crystal; symmetry; system; theory; electron affinity [eV]
Cs3NaTe4; Immm; (010) surface, 6.5 Å film; r2SCAN+D3(BJ); 1.66
Bi1 In3 S6; P2_1/m; (010) facet, 7.7 Å film; hybrid DFT (HSE06); 4.53